Simulation summary

| compound | symmetry | system | functional | remark | result | measured |
|---|---|---|---|---|---|---|
| tetragonal BaMg2Bi2(101) slab | I4/mmm | 4.4 Å thick layer | HSE06 hybrid DFT | - | ionization energy 4.10 eV | - |
| tetragonal HfPt5Pb2 | I4/mmm | - | DFT (PBEsol) | - | S-wave velocity of the polycrystalline material 1.427 km/s; ΘD (elastic) 183.7 K | - |
| trigonal NbMoS2Se2 | P3m1 | Sb substituting for Se (next to 3 Nb), 1/8 substitution | optB88-vdW | - | density of states N(E) averaged over approximately EF ± 0.4 eV 0.351 states/eV per atom | - |
| orthorhombic Ni2SnAs | Pmmn | - | mBEEF | doubtful: it includes the strain energy of another functional's geometry | E_f -0.37 eV atom⁻¹ | - |
| rhombohedral LiNbO2 (lithium niobite) | R3m | (11-20) surface, 7.2 Å thick layer | r2SCAN+D3(BJ) | - | surface energy γ 2.81 J/m² | - |
| hexagonal LaIr6Sn4 | P-6m2 | neutral vacant Sn site (9-fold site), 33 atoms/cell | DFT (PBEsol) | - | density of states N(E) averaged over approximately EF ± 0.4 eV 0.654 states/eV per atom | - |
| monoclinic Be2Si2As3P | Pm | - | rSCAN | - | conduction-band effective mass 0.33 m0 | - |
| Hf5C3Sn2 | P-1 | neutral C vacancy (site 1 of 2), 30-atom cell | r2SCAN+D3(BJ)+SOC | - | density of states N(E) averaged over approximately EF ± 0.4 eV 0.338 states/eV per atom | - |
| rhombohedral CrGaB2O6 | R-3 | neutral vacant Ga site, 40 atoms/cell | GW (G₀W₀@r2SCAN) | doubtful | theoretical max. energy gap near EF 1.810 eV | - |
| monoclinic Al7P2As5 | Cm | neutral vacant As site (site 3 of 5), 42 atoms/cell | r2SCAN meta-GGA | - | total spin magnetic moment of the cell 1 Bohr magnetons; maximum site-projected spin moment 0.074 Bohr magnetons | - |
| monoclinic Sc3IrGa3 | C2/m | Hg substituting for Ga (next to 1 Ga and 3 Ir), 1/18 substitution | r2SCAN meta-GGA | - | density of states N(E) averaged over approximately EF ± 0.4 eV 0.615 states/eV per atom | - |
| orthorhombic NiSnSb(010) slab | Pmn21 | 10.9 Å thick layer | r2SCAN+rVV10 | doubtful | density of states N(E) averaged over approximately EF ± 0.2 eV 0.529 states/eV per atom | - |
| Ta2Se3 | P21/m | (110) surface, 11.9 Å film | DFT (PBEsol) | - | WF 3.49 eV | - |
| monoclinic Ba3Sr3BiSb2Cl3 | Cm | - | HSE06 hybrid DFT | - | hole eff. mass (directional harmonic avg.) 0.593 m0; enthalpy of mixing ΔH_mix from the R3m end members BaSrSbCl and BaSrBiCl -0.449 meV per atom | - |
| orthorhombic perovskite potassium niobate | - | neutral interstitial O, 30-atom host supercell, chemical potentials taken from the elemental phases | DFT (PBEsol) | - | energy of formation 1.46 eV | - |
| monoclinic NaFeO2 (sodium ferrite) | Pc | Co substituting for Fe, 1/8 substitution | DD-RSH-CAM | - | theoretical max. energy gap near EF 5.321 eV; theoretical E_LUMO − E_HOMO 5.321 eV; total spin magnetic moment of the cell 1 Bohr magnetons; maximum site-projected spin moment 4.178 Bohr magnetons | - |
| monoclinic CaPS3 | C2/m | - | rev-vdW-DF2 | - | conduction-band effective mass 0.73 m0 | - |
| monoclinic W3Ta2NbPt6 | C2/m | - | DFT (PBEsol) | - | density of states N(E) averaged over approximately EF ± 0.4 eV 0.655 states/eV per atom; enthalpy of mixing ΔH_mix from the Cmmm end members WNbPt2 and WTaPt2 -0.881 meV per atom | - |
| L12 triiron aluminide | - | - | r2SCAN+rVV10 | - | density of states N(E) averaged over approximately EF ± 0.4 eV 0.434 states/eV per atom; spin polarisation near the Fermi level -46.33 %; maximum site-projected spin moment 2.561 Bohr magnetons | Fe3Al (D03, Fm-3m): ordered moment 1.46 μB (for Fe, Fe1 site) |
| rutile ruthenium dioxide | - | Se substituting for O, 1/16 substitution | HSE06 hybrid DFT | - | density of states N(E) averaged over approximately EF ± 0.4 eV 0.284 states/eV per atom | - |
| tetragonal MgGa2GeN4 | I-42m | P substituting for N, 1/20 substitution | HSE06 hybrid DFT | - | theoretical max. energy gap near EF 2.825 eV; theoretical E_LUMO − E_HOMO 2.825 eV | - |
| CdHgZnS3 | Pmm2 | neutral Zn-on-S antisite (next to 1 Cd, 2 Hg and 1 Zn), 24-atom cell, from the pure elements | DFT-LDA | - | energy of formation 3.39 eV | - |
| tetragonal Fe3Pt2Ni(110) slab | P4/mmm | 3.7 Å thick layer | HISS | - | density of states N(E) averaged over approximately EF ± 0.2 eV 0.230 states/eV per atom; maximum site-projected spin moment 3.502 Bohr magnetons | - |
| tetragonal Rb2CuAuCl6 | I4/mmm | neutral Cl-on-Au antisite, 40 atoms/cell | DFT-LDA | doubtful: the moment doesn't fit the electron count, so bands are partly filled on this k-mesh | total spin magnetic moment of the cell 0.504 Bohr magnetons; maximum site-projected spin moment 0.103 Bohr magnetons | - |
| TiCr2MnO8 | Cm | - | r2SCAN meta-GGA | - | V/N 11.1 Å³ per atom | - |
| tetragonal Cs2RbNbOF5 | I4mm | - | r2SCAN meta-GGA | doubtful: a missing or small moment may come from starting with too little spin, or none | density of states N(E) averaged over approximately EF ± 0.4 eV 0.281 states/eV per atom | - |
| monoclinic Cu2Ga2TeS3 | C2 | - | r2SCAN meta-GGA | - | optical transition energy (median) 4.862 eV; enthalpy of mixing ΔH_mix from the I-42d end members CuGaTe2 and CuGaS2 41.77 meV per atom | - |
| monoclinic VSnS4 | P21/c | - | r2SCAN meta-GGA | doubtful | V/N 19.7 Å³ per atom | - |
| orthorhombic InGaSbBi | I212121 | - | HSE06 hybrid DFT | - | density of states N(E) averaged over approximately EF ± 0.4 eV 0.039 states/eV per atom | - |
| trigonal La3CuAl3Si2 | P31m | neutral vacant Al site, 27 atoms/cell | HSE06 hybrid DFT | - | density of states N(E) averaged over approximately EF ± 0.4 eV 0.359 states/eV per atom | - |
| hexagonal CuGe | P63/mmc | - | HSE06 hybrid DFT | - | density of states N(E) averaged over approximately EF ± 0.2 eV 0.288 states/eV per atom; Fermi-surface average of vF 12.79 10⁵ m/s | - |
| thortveitite-type indium germanate | C2/m | Se substituting for In, 1/6 substitution | DFT (PBEsol) | doubtful: a missing or small moment may come from starting with too little spin, or none | theoretical max. energy gap near EF 2.269 eV; theoretical E_LUMO − E_HOMO 0.000 eV | undoped In2Ge2O7 (C2/m): band gap 4.43 eV |